rev-vdW-DF2 run on epsilon-Ti2N, Cd-on-Ti substitution (Cd_Ti), 1 out of 16 (remark: doubtful: it includes the strain energy of another functional's geometry) finished: substitutional energy = 4.0 eV
r²SCAN run on Zr4NiP [P4/mcc] finished: a-axis lattice constant = 6.450 Å, lattice parameter c = 5.350 Å
r²SCAN run on YSi3 [I4/mmm], As-on-Si substitution (As_Si) (site 2 of 2), 1 out of 24 finished: average DOS within approximately ±0.4 eV of the Fermi level = 0.342 states/eV per atom
HSE run on Ba3AuGa [Fmmm], neutral Ba vacancy (V_Ba) (4-fold site), 30-atom supercell, referenced to the pure elements (remark: doubtful: it includes the strain energy of another functional's geometry) finished: ΔE_f = 1.0 eV
HSE run on CrFeAs [P-62m], Nb-on-Cr substitution (Nb_Cr), 1 out of 9 (remark: not the ground state) finished: average DOS within approximately ±0.4 eV of the Fermi level = 0.281 states/eV per atom, spin polarization ratio near the Fermi energy = -9.71 %, total spin moment per cell = 44.79 μB, largest local magnetic moment (spin contribution) = 3.193 μB
HSE run on Li2CrF6 [P42/mnm] (remark: doubtful) finished: calculated largest energy gap near the Fermi level = 3.030 eV
r2SCAN+rVV10 run on CoPt2 [I41/amd], (001) surface plane, slab thickness = 11.4 Å finished: average DOS within approximately ±0.2 eV of the Fermi level = 0.929 states/eV per atom, spin polarization ratio near the Fermi energy = -42.61 %, largest local magnetic moment (spin contribution) = 2.319 μB
PBEsol+DMFT run on Zr2TiMnS6 [R3], Co substituting for Mn, 1 in 4 finished: maximum dynamically screened moment of a d shell in the paramagnetic state = 4.043 μB, maximum equal-time d-shell moment = 4.139 μB
r²SCAN run on Mg5PbNb2Ir8 [P4/mmm], far pair finished: d_min(Pb–Pb) = 6.284 Å
DFT-LDA run on YbRu2Si2, slab cut parallel to the (100) plane, t ≈ 8 Å, outermost Ru atoms replaced with Au finished: average DOS within approximately ±0.2 eV of the Fermi level = 0.543 states/eV per atom
r2SCAN-L run on HfZr2Cu [P4/mmm], Ta-on-Hf substitution (Ta_Hf), 1 out of 8 (remark: doubtful: it includes the strain energy of another functional's geometry) finished: substitutional energy = 0.4 eV
r²SCAN run on TaWSe3Te [Imm2], neutral Se-on-Te antisite defect (Se_Te), calculated in a cell of 24 atoms finished: average DOS within approximately ±0.4 eV of the Fermi level = 0.397 states/eV per atom